Calculated properties

BaSrZn₄Bi₄ [Pmmn], SL with (m, n) = (2, 2) | r2SCAN | average distance between Sr and its 16 nearest neighbours 3.737 Å